When the (110) IrNiGeSi surface in Pmm2, no. 25 (film 9.1 angstroms in thickness) is calculated with DFT (r2SCAN), the work function is 4.86 eV.
We ran DFT (PBEsol) on Mg2AsCl in P3m1, no. 156 (-1.2% biaxial strain in the (0001) plane, indexed on the ordered cell) and found that its lattice constant a is 3.984 Å and its lattice constant c is 6.533 Å.